DFT results

* Hf3C2N (C2/m), Nb incorporated on the Hf sublattice (NbHf) (site 1 of 2), 1 in 15: PET-OMat-S (machine-learned potential) ΔE_sub 1.3 eV
* In2AlAsSb2 (P3m1), Se incorporated on the Sb sublattice (SeSb) (next to 1 Al and 3 In), 1 in 8: PET-OMat-S (machine-learned potential) ΔE_sub -0.8 eV
* GaAlN2 (Pm), O substituting for N (site 6 of 6), 1 in 12: MACE-MPA-0 (machine-learned potential) ΔE_sub -2.4 eV
* Ga2AlAs2Sb (P3m1), Cd substituting for Al, 1 in 4: SCAN (remark: doubtful: it includes the strain energy of another functional's geometry) ΔE_sub 0.9 eV
* Si7C (P-43m), B incorporated on the Si sublattice (BSi) (next to 1 C), 1 in 28: PBEsol ΔE_sub 0.7 eV
* SnGe7 (Pmm2), Bi substituting for Sn, 1 in 4: PBE (remark: doubtful: it includes the strain energy of another functional's geometry) ΔE_sub 0.7 eV
* BiSbS2I2 (Pmc21), Sn substituting for Bi, 1 in 4: PET-OMat-S+D3(BJ) (machine-learned potential) ΔE_sub 0.1 eV
* γ-HMnO2 (P21/c), N incorporated on the O sublattice (NO) (3-fold site), 1 in 16: r2SCAN ΔE_sub 3.3 eV
* Si, Al on a lattice site (AlSi), 1 in 32: MACE-MPA-0 (machine-learned potential) ΔE_sub 0.5 eV
* wurtzite InP (P63mc), Si incorporated on the In sublattice (SiIn), 1 in 18: PET-OMat-S (machine-learned potential) ΔE_sub 0.5 eV
* HfNbZr2Ti2N6 (Pm), vanadium incorporated on the Zr sublattice (site 1 of 2), 1 in 4: r2SCAN (remark: doubtful: it includes the strain energy of another functional's geometry) ΔE_sub 1.4 eV
* SiC (Cmc21), P incorporated on the C sublattice (PC) (site 1 of 2), under +2% of biaxial strain in the (11-20) plane, 1 in 16: PBE+D3 (remark: doubtful: it includes the strain energy of another functional's geometry) ΔE_sub 2.3 eV
* HfTiZr2O8 (I-42m), Nb incorporated on the Hf sublattice (NbHf), 1 in 5: PBEsol ΔE_sub 3.4 eV
* Al3V3N8 (R3), Ga substituting for Al, 1 in 6: PBEsol ΔE_sub 1.8 eV
* Cd4ZnS3Se2 (Cm), P incorporated on the S sublattice (PS) (site 1 of 3), 1 in 9: r2SCAN ΔE_sub 2.5 eV
* WMoSe4 (P-6m2), Sb incorporated on the W sublattice (SbW), 1 in 4: r2SCAN (remark: doubtful: it includes the strain energy of another functional's geometry) ΔE_sub 4.5 eV
* InGaAlAs3 (Cm), Mg incorporated on the Ga sublattice (MgGa) (site 2 of 2), 1 in 6: revPBE+D3(BJ) (remark: doubtful: it includes the strain energy of another functional's geometry) ΔE_sub 0.4 eV
* trirutile-type MgTa2O6, Nb incorporated on the Ta sublattice (NbTa), 1 in 8: PET-MAD-S 1.6+D3(BJ) (machine-learned potential) ΔE_sub 0.9 eV
* Mg2Pb3SnS6 (P3m1), Te incorporated on the S sublattice (TeS) (site 2 of 6), 1 in 18: PBE ΔE_sub 0.9 eV
* Sn3CuO4 (P4mm), Ga incorporated on the Cu sublattice (GaCu), 1 in 4: LDA (remark: doubtful: it includes the strain energy of another functional's geometry) ΔE_sub -1.5 eV
* CaMnAsBi (I-4m2), Fe substituting for Mn, under +3% of biaxial strain in the (001) plane (on the ordered crystal's own axes), 1 in 10: LDA (remark: doubtful: it includes the strain energy of another functional's geometry) ΔE_sub 0.2 eV
* SnCuO2 (P4mm), Cd incorporated on the Cu sublattice (CdCu), 1 in 8: SevenNet-0 (machine-learned potential) (remark: doubtful: it includes the strain energy of another functional's geometry) ΔE_sub -1.0 eV
* Al3GaO6 (Cm), H incorporated on the O sublattice (HO) (site 3 of 6), 1 in 24: LAK (remark: doubtful: it includes the strain energy of another functional's geometry) ΔE_sub 8.0 eV
* GaAlNP (P3m1), Pb substituting for Ga, 1 in 9: r2SCAN (remark: doubtful: it includes the strain energy of another functional's geometry) ΔE_sub 4.1 eV